First-principles data

When yttrium aluminum silicide (Y2AlSi2) (Immm) is calculated with DFT-r2SCAN, the enthalpy of formation is -0.79 eV/atom. When Li5PS (P4/mmm) is calculated with PET-OMat-S (machine-learned potential), the enthalpy of formation is -0.95 eV/atom. We ran RPA@r²SCAN on V2Fe (P-3m1) and found that its enthalpy of formation is -0.13 eV/atom. When LaAuSi (P63mc) is calculated with AM05, the enthalpy of formation is -0.88 eV/atom. We ran mBEEF on magnesium lead tin telluride (MgPbSn2Te4) (P2/m) (remark: doubtful: it includes the strain energy of another functional's geometry) and found that its enthalpy of formation is -0.41 eV/atom. We ran DFT-PBEsol on zirconium vanadium carbide (ZrV2C) (Cmcm) and found that its enthalpy of formation is -0.37 eV/atom. When NaLiAgBi (F-43m) is calculated with DFT-r2SCAN, the enthalpy of formation is -0.37 eV/atom. We ran DFT-r2SCAN on Ba3Be3As2PH3 (R3) and found that its enthalpy of formation is -0.83 eV/atom. We ran DFT (LDA) on gold tin telluride (Au2SnTe3) (Cmc21) (remark: doubtful: it includes the strain energy of another functional's geometry) and found that its enthalpy of formation is -0.02 eV/atom. We ran HSE06+D3(BJ) on Sc2PbS4 (R-3m) and found that its enthalpy of formation is -0.90 eV/atom. We ran mBEEF on LaPd2Al intermetallic (R-3m) and found that its enthalpy of formation is -1.00 eV/atom. We ran PET-OMat-S (machine-learned potential) on calcium scandium nitride (CaSc3N) (Pm-3m) and found that its enthalpy of formation is -0.46 eV/atom.